| formula | system | theory | remark | EA [eV] |
|---|---|---|---|---|
| ordered W₀.₅Mo₀.₅S₁.₅Se₀.₅ | 2D sheet | mTASK | doubtful | 3.95 |